First-principles data

1. AuZnZr2 (space group P4mm): HSE (remark: doubtful: it includes the strain energy of another functional's geometry) heat of formation -0.38 eV/atom
2. CuInSSe (space group I212121): SCAN+rVV10 (remark: doubtful: it includes the strain energy of another functional's geometry) heat of formation -0.56 eV/atom
3. HgNa2SSe3Sn (space group Cm): PET-MAD-S 1.6 (machine-learned potential) heat of formation -0.76 eV/atom
4. AlFeO3 (space group Amm2): r²SCAN (remark: not the ground state; doubtful) heat of formation -2.32 eV/atom
5. Al4Si (space group I4/m): mBEEF heat of formation 0.13 eV/atom
6. InNiSb (space group F-43m): HSE (remark: doubtful: it includes the strain energy of another functional's geometry) heat of formation -0.24 eV/atom
7. Rh2GeSb (space group Pmc21): TPSS (remark: doubtful: it includes the strain energy of another functional's geometry) heat of formation -0.53 eV/atom
8. Al2As6Ga3Tl (space group P3m1): HSE heat of formation -0.40 eV/atom
9. GeIn2S (space group R-3m): r2SCAN-L heat of formation -0.19 eV/atom
10. Ge2SSeTe2 (space group Imm2): DFT-LDA heat of formation 0.00 eV/atom
11. IrRu3 (space group P63/mmc): r²SCAN heat of formation -0.06 eV/atom
12. Al4NP2As (space group Pm): r²SCAN heat of formation -0.73 eV/atom
13. GaIn4P5 (space group I-4): MACE-MPA-0 (machine-learned potential) heat of formation -0.26 eV/atom
14. Ga2O6Sr3 (space group I4/mmm): r²SCAN heat of formation -2.65 eV/atom
15. HgNa2S2 (space group I4/mmm): GGA-PBEsol heat of formation -0.77 eV/atom
16. LuNaPoTe (space group R-3m): r²SCAN (remark: doubtful: it includes the strain energy of another functional's geometry) heat of formation -1.36 eV/atom